r2SCAN+rVV10 gives the etch step (*As)2(*AsH)GaCl → the surface without it + GaCl(g) (GaCl leaving; once the site has reacted with 1 HCl) on (110) face of GaAs with no preadsorbed species (1.35 nm² surface cell) (remark: not checked against measurements) an energy change on reaction to the separated products of 2.89 eV and an energy required to desorb the volatile reaction product of 1.17 eV.